r2SCAN+rVV10 run on amorphous HfO2 surface bearing 6.7 OH per square nanometre, etch step *Hf + *OH + HF(g) + HF(g) → *Hf-F + HF(g) + H2O(g) (HF turning OH into H2O, with a second HF as the proton's relay), 1.19 nm² surface cell (remark: not checked against measurements; a better way to the gas may need less; one patch of a glass that a learned potential made) finished: combined desorption energy of the two gas-phase products = 2.07 eV